| crystal | symmetry | functional | cell volume per atom [A^3/atom] |
|---|---|---|---|
| Re4 Ta1 W2 | I4mm, tetragonal | SCAN+rVV10 | 15.2 |
| TaCrW2C3 | R3m | PET-OMat-S (machine-learned potential) | 11.1 |